First-principles data

substitutional Pt on the W site in amorphous W$_2$N, mean across local environments, one per site
functional: RPBE on r2SCAN geometries
remark: not checked against measurements; a learned potential made the glass; some hops end in hardly any well; some hops differ from the host atom's; sites were chosen for an easy hop of the host's atom
excess activation energy of vacancy-mediated hopping over W's own (hop barrier difference less vacancy binding): -0.61 eV